Computed values

Formula & Symmetry & System & Method & Remark & Result & measured \\
\hline
InLi2Si & No. 194 & under an applied pressure of 2 GPa & rSCAN & doubtful & density of states within about 0.2 eV of the Fermi energy 0.429 states/eV per atom & - \\
β1-Ni3Si & - & - & DFT-PBE & doubtful & density of states within about 0.2 eV of the Fermi energy 0.473 states/eV per atom & - \\
VCoSe4 & No. 65 & under an applied pressure of 7.5 GPa & AM05 & - & density of states within about 0.2 eV of the Fermi energy 0.735 states/eV per atom & - \\
ordered Hf0.5Ti0.5C & No. 123 & - & WC & - & density of states within about 0.2 eV of the Fermi energy 0.151 states/eV per atom; mean carrier speed at the Fermi energy 5.167 10⁵ m/s & - \\
Ge2C3 & No. 160 & - & DFT (LDA) & - & density of states within about 0.2 eV of the Fermi energy 0.124 states/eV per atom & - \\
Zn2AuPd4Zr & No. 166 & - & DFT-PBEsol & - & density of states within about 0.2 eV of the Fermi energy 0.549 states/eV per atom & - \\
TiSSe & - & two-dimensional structure, uniaxial strain of +3% in the sheet plane, transverse to the shortest primitive vector & DFT-PBEsol & - & density of states within about 0.2 eV of the Fermi energy 0.237 states/eV per atom; E_strain 5.142 meV atom⁻¹; uniaxial membrane stress (negative in compression) 1.875 N/m & - \\
Cu3AgNi2 & No. 6 & - & DFT (LDA) & - & density of states within about 0.2 eV of the Fermi energy 0.593 states/eV per atom & - \\
Ga4NPAs2 & No. 160 & - & DFT (LDA) & - & density of states within about 0.2 eV of the Fermi energy 0.067 states/eV per atom & - \\
ordered AlTe0.5S0.5 & No. 69 & under an applied pressure of 1 GPa & DFT-PBEsol & - & density of states within about 0.2 eV of the Fermi energy 0.123 states/eV per atom & - \\
CsCl-type AlRu & - & biaxially strained by +1.2% in the (001) plane & WC & - & density of states within about 0.2 eV of the Fermi energy 0.783 states/eV per atom; mean carrier speed at the Fermi energy 5.605 10⁵ m/s & - \\
δ-TaN & No. 225 & - & LAK & - & density of states within about 0.2 eV of the Fermi energy 0.406 states/eV per atom & - \\
Zr3HfC2Ge2 & No. 35 & - & DFT (r2SCAN) & - & density of states within about 0.2 eV of the Fermi energy 0.758 states/eV per atom & - \\
WTiGe2 & Pmm2 & -2.25% uniaxial strain along [001] & WC & - & density of states within about 0.2 eV of the Fermi energy 0.436 states/eV per atom; mean carrier speed at the Fermi energy 5.738 10⁵ m/s & - \\
CdSe & Fm-3m & +1.2% uniaxial strain along [111] & SCAN & doubtful & density of states within about 0.2 eV of the Fermi energy 0.087 states/eV per atom & - \\
NiFeB2 & No. 38 & biaxially strained by -1.5% in the (001) plane & DFT-PBEsol & - & density of states within about 0.2 eV of the Fermi energy 0.449 states/eV per atom; mean carrier speed at the Fermi energy 3.066 10⁵ m/s; spin polarization ratio near the Fermi energy 5.38 %; maximum spin magnetic moment on a single atom 0.913 Bohr magnetons; mean in-plane stress (negative in compression) -8.003 GPa & - \\
GeSiCSn & No. 8 & - & DFT (LDA) & - & density of states within about 0.2 eV of the Fermi energy 0.042 states/eV per atom & - \\
TaTiO4 & No. 65 & - & DFT-PBEsol & - & density of states within about 0.2 eV of the Fermi energy 0.538 states/eV per atom; spin polarization ratio near the Fermi energy 37.99 %; maximum spin magnetic moment on a single atom 0.306 Bohr magnetons & - \\
Ni2CoPtB2 & No. 42 & - & DFT-PBE & - & density of states within about 0.2 eV of the Fermi energy 0.633 states/eV per atom; spin polarization ratio near the Fermi energy -9.86 %; maximum spin magnetic moment on a single atom 0.948 Bohr magnetons & - \\
ZrN & Fm-3m & on the lattice of TiN & DFT (LDA) & - & density of states within about 0.2 eV of the Fermi energy 0.247 states/eV per atom; mean carrier speed at the Fermi energy 12.68 10⁵ m/s; modulus of rigidity (Hill average) 269.1 GPa; isotropic Young's modulus in the Voigt–Reuss–Hill (VRH) scheme 717.6 GPa; single-crystal elastic constant C11 1620 GPa; single-crystal elastic constant C12 267.6 GPa & unstrained ZrN (cubic rocksalt, Fm-3m): shear modulus = 157 GPa; unstrained ZrN (fcc, Fm-3m): Young's modulus = 510 GPa \\
PdNiGe2 & Pmc21 & -1.5% biaxial strain in the (001) plane & DFT-PBEsol & - & density of states within about 0.2 eV of the Fermi energy 0.297 states/eV per atom; E_strain 3.684 meV atom⁻¹; mean in-plane stress (negative in compression) -2.381 GPa & - \\
AlCa2Li & No. 225 & - & DFT (r2SCAN) & - & density of states within about 0.2 eV of the Fermi energy 0.550 states/eV per atom; mean carrier speed at the Fermi energy 3.709 10⁵ m/s & - \\
PbNi4Ce & No. 65 & - & rSCAN & doubtful & density of states within about 0.2 eV of the Fermi energy 1.407 states/eV per atom & - \\
Sn2Mn3V3 & No. 187 & biaxially strained by +1.6% in the (0001) plane & DFT-PBEsol & - & density of states within about 0.2 eV of the Fermi energy 0.816 states/eV per atom; spin polarization ratio near the Fermi energy 24.23 %; maximum spin magnetic moment on a single atom 1.277 Bohr magnetons; E_strain 2.954 meV atom⁻¹; mean in-plane stress (negative in compression) 2.578 GPa & - \\
AgYLiP2 & No. 47 & uniaxial ε_[010] = +2%, ε⊥ = 0 & DFT (r2SCAN) & - & density of states within about 0.2 eV of the Fermi energy 0.324 states/eV per atom & - \\
GaInNAs & No. 160 & - & AM05 & - & density of states within about 0.2 eV of the Fermi energy 0.092 states/eV per atom & - \\
Pd2CoTi3Ge3 & No. 38 & +1% uniaxial deformation along [001] & DFT-PBE & - & density of states within about 0.2 eV of the Fermi energy 0.775 states/eV per atom; E_strain 0.573 meV atom⁻¹; uniaxial stress (+ tensile, − compressive) 1.367 GPa & - \\
HfLa2N2Te2 & No. 187 & - & DFT (r2SCAN) & - & density of states within about 0.2 eV of the Fermi energy 0.345 states/eV per atom & - \\
LiCuO2 & P3m1 & +3.6% shear strain between [11-20] and [0001] & DFT-PBEsol & - & density of states within about 0.2 eV of the Fermi energy 1.109 states/eV per atom; mean carrier speed at the Fermi energy 1.272 10⁵ m/s & - \\
TaNbCrC3 & Imm2 & - & DFT-PBEsol & - & density of states within about 0.2 eV of the Fermi energy 0.434 states/eV per atom; spin polarization ratio near the Fermi energy 22.88 %; maximum spin magnetic moment on a single atom 1.962 Bohr magnetons; directionally averaged bare plasma frequency 4.815 eV; directionally averaged resistivity–mean free path product 11.68 10⁻¹⁶ Ω m² & - \\
1T-PtSe2 & P-3m1 & - & r²SCAN+rVV10 & - & density of states within about 0.2 eV of the Fermi energy 0.141 states/eV per atom; modulus of rigidity (Hill average) 28.99 GPa; isotropic Young's modulus in the Voigt–Reuss–Hill (VRH) scheme 71.15 GPa; single-crystal elastic constant C11 178.6 GPa; single-crystal elastic constant C12 57.47 GPa; single-crystal elastic constant C13 29.12 GPa & - \\
Ru2TaN3 & No. 187 & - & DFT-PBE & - & density of states within about 0.2 eV of the Fermi energy 0.950 states/eV per atom & - \\